Simulation summary

| compound | system | theory | remark | result |
|---|---|---|---|---|
| hydroxylated monoclinic HfO2(-111), with 2.3 terminal OH and 2.3 bridging OH per nm² | reaction O-H* + SiH3Me → O-SiH2Me* + H2 (first ligand exchange), simulation box cross-sectional area: 1.31 nm2 | r2SCAN+rVV10 | - | length of the new Si-O bond in the product 1.62 Å |
| hydroxylated α-Al2O3(0001) slab carrying 15.3 bridging OH groups per square nanometre | reaction O-SiHCl2* + H2O → O-SiHCl(OH)* + HCl (co-reactant's ligand exchange; following O-H* + SiHCl3 → O-SiHCl2* + HCl; the grafted Si is bonded to one O of the surface), simulation box cross-sectional area: 1.37 nm2 | r2SCAN+rVV10 | - | length of the new Si-O bond in the product 1.64 Å |
| (2×1)-reconstructed Si(100) surface with each dimer atom capped by a single I | etch step (*Si)2(*SiI)SiI + H2O(g) + H2O(g) → (*Si)2(*SiI)Si(OH) + HI(g) + H2O(g) (H2O replacing I, with a second H2O as the proton's relay), simulation box with 1.18 nm² in-plane area | r2SCAN+rVV10 | includes the strain of a crowded layer | length of the new Si-O bond in the product 1.64 Å |
| α-cristobalite SiO2(101) surface with 4.9 single silanol groups/nm² | reaction Al-O-H* + SiMe3(NMe2) → Al-O-SiMe3* + HNMe2 (next cycle's ligand exchange; following O-H* + AlMe3 → O-AlMe2* + CH4 and then O-AlMe2* + H2O → O-AlMe(OH)* + CH4 and then O-AlMe(OH)* + H2O → O-Al(OH)2* + CH4; the grafted Al is bonded to one O and one OH of the surface), simulation box cross-sectional area: 1.63 nm2 | r2SCAN+rVV10 | the starting surface has a lower form | length of the new Si-O bond in the product 1.66 Å; length of the new H-O bond in the product 1.00 Å |